Calculated properties

[GGA-PBEsol] Au8Zn2Sn (C2/m), (100) surface, 7.1 Å film: surface energy = 1.06 J/m2